DFT-r2SCAN gives Sr<sub>2</sub>Au<sub>7</sub>Sb (P-4m2, No. 115) a formation energy of -0.5 eV atom⁻¹. r²SCAN+U+rVV10 gives C3H8CoN2O6 (P212121) a formation energy of -0.8 eV atom⁻¹. DFT-r2SCAN predicts that HfTaGa (Ima2, No. 46) has a formation energy of -0.4 eV atom⁻¹. r²SCAN+rVV10 gives NaAt (Fm-3m, No. 225) a formation energy of -1.3 eV atom⁻¹. DFT-r2SCAN predicts that Ti<sub>6</sub>Pd<sub>5</sub>Ge (Cmmm, No. 65) has a formation energy of -0.5 eV atom⁻¹. DFT-r2SCAN predicts that Ca<sub>4</sub>NiZn (C2/c, No. 15) has a formation energy of -0.1 eV atom⁻¹. DFT-r2SCAN gives K<sub>5</sub>AlW<sub>6</sub>O<sub>22</sub> (C2, No. 5) a formation energy of -2.4 eV atom⁻¹. r²SCAN+rVV10 predicts that C<sub>2</sub>H<sub>12</sub>FN<sub>6</sub>O<sub>3</sub>P (Cm, No. 8) has a formation energy of -0.8 eV atom⁻¹. r²SCAN+rVV10 predicts that C6H4AgN3O3 (P21/c) has a formation energy of 0.0 eV atom⁻¹. DFT-r2SCAN gives LaPdAu<sub>2</sub> (Pmmn, No. 59) a formation energy of -0.7 eV atom⁻¹. DFT-r2SCAN gives NaBa<sub>3</sub>Eu<sub>3</sub>Si<sub>6</sub>O<sub>20</sub> (Ama2, No. 40) a formation energy of -3.2 eV atom⁻¹. DFT-r2SCAN predicts that La<sub>4</sub>FeAl (P-1, No. 2) has a formation energy of -0.1 eV atom⁻¹. r²SCAN+U predicts that LiMnTiO<sub>4</sub> (C2/c, No. 15) has a formation energy of -2.6 eV atom⁻¹. DFT-r2SCAN predicts that W<sub>5</sub>As<sub>4</sub> (I4/m, No. 87) has a formation energy of 0.0 eV atom⁻¹. DFT-r2SCAN predicts that NaAg<sub>2</sub>AlF<sub>8</sub> (C2/m, No. 12) has a formation energy of -2.4 eV atom⁻¹. DFT-r2SCAN gives Mn<sub>3</sub>NiAs<sub>4</sub> (P2/m, No. 10) a formation energy of -0.4 eV atom⁻¹. DFT-r2SCAN predicts that ThPa<sub>2</sub>Fe (Cmcm, No. 63) has a formation energy of 0.0 eV atom⁻¹. DFT-r2SCAN predicts that SrCa8Rh2 (C2/m) has a formation energy of -0.1 eV atom⁻¹. DFT-r2SCAN predicts that Rh<sub>5</sub>Cu (P4/mmm, No. 123) has a formation energy of 0.0 eV atom⁻¹. DFT-r2SCAN gives Pd12Zn3In (P4/mmm) a formation energy of -0.3 eV atom⁻¹. DFT-r2SCAN predicts that TaNbBeB (Amm2) has a formation energy of -0.6 eV atom⁻¹. DFT-r2SCAN gives Ba<sub>2</sub>GeO<sub>4</sub> (P2<sub>1</sub>/c, No. 14) a formation energy of -2.7 eV atom⁻¹. DFT-r2SCAN gives SrPd<sub>5</sub>Ga<sub>2</sub> (Immm, No. 71) a formation energy of -0.7 eV atom⁻¹. r²SCAN+U gives Na<sub>2</sub>CdNiF<sub>6</sub> (P2<sub>1</sub>/c, No. 14) a formation energy of -2.6 eV atom⁻¹. DFT-r2SCAN predicts that Y<sub>3</sub>Pd<sub>3</sub>Ga<sub>8</sub> (Immm, No. 71) has a formation energy of -0.8 eV atom⁻¹. DFT-r2SCAN gives W<sub>2</sub>NiIr (Pmmm, No. 47) a formation energy of -0.1 eV atom⁻¹. DFT-r2SCAN gives Rb<sub>2</sub>Ga(IO<sub>3</sub>)<sub>6</sub> (R-3, No. 148) a formation energy of -0.7 eV atom⁻¹. DFT-r2SCAN predicts that Ba<sub>3</sub>Mg<sub>8</sub>Zn (R3m, No. 160) has a formation energy of 0.0 eV atom⁻¹. DFT-r2SCAN predicts that LaCuSn<sub>3</sub> (Cmmm, No. 65) has a formation energy of -0.5 eV atom⁻¹. DFT-r2SCAN predicts that Y<sub>5</sub>Ag<sub>3</sub> (P4/mmm, No. 123) has a formation energy of -0.2 eV atom⁻¹. DFT-r2SCAN predicts that AgCu<sub>4</sub>(AsO<sub>4</sub>)<sub>3</sub> (C2/c, No. 15) has a formation energy of -1.0 eV atom⁻¹. DFT-r2SCAN predicts that Pd7Ge2Sb (I4/mmm) has a formation energy of -0.5 eV atom⁻¹.